Ga grain-boundary diffusion in the Σ = 11 (113)[1-10] symmetric tilt GB of FCC Cu was studied in RPBE (remark: the same calculation in r2SCAN missed its lab check), where its ΔE for moving the solute from its most stable bulk Cu site to the segregation site (negative = downhill) equals -0.08 eV.